First-principles data

* α-cristobalite SiO2(101) with 4.9 single silanols per nm², surface O atom (bonded to H and Si, and to Hf of the adsorbate; donating an H bond to O; 0.1 Å below the adsorbate-free surface's top heavy atom) beside intact adsorbed HfBr4, coverage 0.61 per nm²: PBEsol ΔSCF on r2SCAN+rVV10 geometries (remark: its lab check passed, but had no case like this) core-level O 1s binding energy (from the vacuum level of the adsorbate-free surface, calibrated to one measured line) 539.22 eV, core-level O 1s binding-energy shift (relative to the substrate's own line) 1.28 eV
* hydroxylated m-HfO2(-111) with terminal and bridging OH coverages of 2.3 and 2.3 nm⁻², surface O atom (bonded to Hf, and to Hf of the adsorbate; accepting an H bond from O; level with the adsorbate-free surface's top heavy atom) beside the adsorbed product of the step O-Hf(OMe)3* + H2O → O-Hf(OH)(OMe)2* + MeOH (earlier: Hf(OMe)4 monomer binds at O-H and loses OMe as MeOH), surface concentration Γ = 0.76 nm⁻²: HSE06 ΔSCF on r2SCAN+rVV10 geometries (remark: its lab check passed, but had no case like this; the product may have lower forms) core-level O 1s binding energy (from the vacuum level of the adsorbate-free surface, calibrated to one measured line) 535.07 eV, core-level O 1s binding-energy shift (relative to the substrate's own line) -0.12 eV
* hydroxylated α-Al2O3(0001) surface with 15.3 bridging OH groups per nm², O atom (in C13H17HfO; bonded to C and Hf; accepting an H bond from O) of the adsorbed product of the step O-H* + Hf(MeCp)2Me(OMe) → O-Hf(MeCp)2(OMe)* + CH4, surface concentration Γ = 0.73 nm⁻²: PBEsol ΔSCF on r2SCAN+rVV10 geometries (remark: its lab check passed, but had no case like this; the product may have lower forms) core-level O 1s binding energy (from the vacuum level of the adsorbate-free surface, calibrated to one measured line) 535.46 eV, core-level O 1s binding-energy shift (relative to the substrate's own line) 1.12 eV